{"formula": "reaction Mo(PF3)6* → Mo(PF3)5* + PF3* on Si-terminated tetragonal MoSi2(112) precovered with 15.7 Si per nm²", "case": "surface cell area 1.65 nm²", "xc": "rev-vdW-DF2", "remark": "this method missed its lab check on clean surfaces' barriers; the surface itself rearranges; the layer rearranges into a lower form than its reference; the search may have missed a lower arrangement of the layer; the layer is metastable; the clean surface's cell may differ in width", "difference in gas-referenced transition-state energy between the covered and clean surfaces (covered − clean) [eV]": -0.86}
{"formula": "reaction Ru(C6H6)(chd)* → Ru(C6H6)* + chd* on Ru(0001) precovered with 7.5 O per nm²", "case": "1.59 nm² cell, chd: 1,3-cyclohexadiene", "xc": "optB88-vdW//rev-vdW-DF2", "remark": "the same calculation in rev-vdW-DF2 missed its lab check on clean surfaces' barriers; the clean surface's value is doubtful; it binds differently on the clean surface", "difference in gas-referenced transition-state energy between the covered and clean surfaces (covered − clean) [eV]": 2.16}
{"formula": "F–H bond scission in adsorbed HF on Mo(110) with a F precoverage of 7.1 × 10^14 cm⁻²", "case": "surface cell area 1.12 nm²", "xc": "r²SCAN+rVV10//rev-vdW-DF2", "remark": "the same calculation in rev-vdW-DF2 missed its lab check on clean surfaces' barriers", "difference in gas-referenced transition-state energy between the covered and clean surfaces (covered − clean) [eV]": 0.28}
{"formula": "the reaction N2H4* → 2 NH2* on Rh(111) precovered with 7.9 NH per nm²", "case": "1.01 nm² cell", "xc": "optB88-vdW//rev-vdW-DF2", "remark": "the same calculation in rev-vdW-DF2 missed its lab check on clean surfaces' barriers; the barrier may be too high, as the path starts above the reactants' lowest state; the layer rearranges into a higher form than its reference, and a lower one may exist", "difference in gas-referenced transition-state energy between the covered and clean surfaces (covered − clean) [eV]": 1.46}
{"formula": "the reaction SiH2Cl2* → SiH2Cl* + Cl* on Co/Si-terminated CoSi(100) precovered with 8.5 Cl per nm²", "case": "1.17 nm² cell", "xc": "optB88-vdW//rev-vdW-DF2", "remark": "the same calculation in rev-vdW-DF2 missed its lab check on clean surfaces' barriers; the layer rearranges into a higher form than its reference, and a lower one may exist; it binds differently on the clean surface", "difference in gas-referenced transition-state energy between the covered and clean surfaces (covered − clean) [eV]": 4.08}
{"formula": "the reaction Cu(acac)2* → Cu(acac)* + acac* on Al-terminated θ-CuAl2(001) precovered with 2.7 C2H5 per nm²", "case": "1.83 nm² cell, acac: acetylacetonate", "xc": "RPBE//rev-vdW-DF2", "remark": "the saddle has no imaginary mode on a rigid slab; the surface itself rearranges; the clean surface's value is doubtful; it binds differently on the clean surface", "difference in gas-referenced transition-state energy between the covered and clean surfaces (covered − clean) [eV]": 0.81}
{"formula": "the reaction CH2* → CH* + H* on Ir(111) precovered with 3.9 C per nm²", "case": "1.03 nm² cell", "xc": "r²SCAN+rVV10//rev-vdW-DF2", "remark": "the same calculation in rev-vdW-DF2 missed its lab check on clean surfaces' barriers; the search may have missed a lower arrangement of the layer; the clean surface's value is doubtful; the top lies below the separated reactants or products", "difference in gas-referenced transition-state energy between the covered and clean surfaces (covered − clean) [eV]": 0.22}
{"formula": "the reaction Si2Cl6* → 2 SiCl3* on Si-terminated NbSi2(10-12) precovered with 3.9 CH3O per nm²", "case": "1.53 nm² cell", "xc": "RPBE//rev-vdW-DF2", "remark": "the surface itself rearranges; the layer rearranges into a higher form than its reference, and a lower one may exist; the clean surface's value is doubtful; only an estimate, as no saddle converged; it binds differently on the clean surface", "difference in gas-referenced transition-state energy between the covered and clean surfaces (covered − clean) [eV]": 1.55}
{"formula": "reaction AlH3(N(CH3)3)* → AlH2(N(CH3)3)* + H* on Al/Ni-terminated NiAl(110) precovered with 2.4 acac per nm²", "case": "1.64 nm² cell, acac: acetylacetonate", "xc": "RPBE//rev-vdW-DF2", "remark": "the clean surface's cell may differ in width", "difference in gas-referenced transition-state energy between the covered and clean surfaces (covered − clean) [eV]": 1.30}
{"formula": "reaction Si2Cl6* → 2 SiCl3* on Ni/Si-terminated NiSi(111) precovered with 2.6 Si per nm²", "case": "surface cell area 1.16 nm²", "xc": "r²SCAN+rVV10//rev-vdW-DF2", "remark": "the same calculation in rev-vdW-DF2 missed its lab check on clean surfaces' barriers; only an estimate, as no saddle converged; the clean surface's value is doubtful; it binds differently on the clean surface", "difference in gas-referenced transition-state energy between the covered and clean surfaces (covered − clean) [eV]": 0.65}
{"formula": "Si3H8(ads) → SiH3SiH2SiH2(ads) + H(ads) on TiSi2(111) (C54 phase, Si termination, Cl precoverage 10.3 nm⁻²)", "case": "surface cell area 1.36 nm²", "xc": "r²SCAN+rVV10//rev-vdW-DF2", "remark": "the same calculation in rev-vdW-DF2 missed its lab check on clean surfaces' barriers; the layer has a lower arrangement that the search missed; the surface itself rearranges; counts from the reactant's rearranged layer; the top may be too high, as its layer is in a higher form than the reactant's; may include a further rebuilding of the surface; it binds differently on the clean surface", "difference in gas-referenced transition-state energy between the covered and clean surfaces (covered − clean) [eV]": 2.48}
{"formula": "Co(CO)3(NO)* → Co(CO)3* + NO* on Si-terminated CoSi2(111) with 16.1 preadsorbed Si atoms/nm²", "case": "surface cell area 1.12 nm²", "xc": "rev-vdW-DF2", "remark": "this method missed its lab check on clean surfaces' barriers; the clean surface's value is doubtful; it binds differently on the clean surface", "difference in gas-referenced transition-state energy between the covered and clean surfaces (covered − clean) [eV]": 0.16}